compound; symmetry; system; method; density of states within about 0.4 eV of the Fermi level [states/eV per atom]
LaFeAl₁₁; P1̄, no. 2; neutral point defect V(Al) (next to 10 Al), 26-site supercell; LDA; 0.439